DFT results

1. ordered ZnSe0.25Te0.75 (No. 25): DFT-HSE06 calculated largest gap near EF 1.925 eV, calculated occupied-unoccupied gap 1.925 eV
2. PtPdNi2 (R-3m): DFT-PBEsol elastic modulus C12 171.0 GPa, elastic modulus C13 147.1 GPa, elastic modulus C33 389.1 GPa, elastic modulus C44 89.35 GPa, largest on-site spin moment 0.793 μ_B, Poisson's ratio (Hill) 0.317